Calculated properties

[RPBE at r2SCAN's lattice] diamond cubic Si in Fd-3m, Se on Si's site next to interstitial O, charge 0, Cs symmetry, local vibrational mode: the highest of 2, an asymmetric Si-O-Si stretch: harmonic wavenumber (64-site cell, one k-point) = 1060 cm-1